First-principles data

crystal, space group, method, result
CoNi9Cu2, P4/mmm, r2SCAN, site moments (Co) 2.11 μB
Ba3Mg2Bi4, C2/m, r2SCAN+rVV10, absorption of a small sphere in water (400 to 700 nm) 7.9 μm²/μm³; absorption of a small sphere in water (700 to 1350 nm) 1.3 μm²/μm³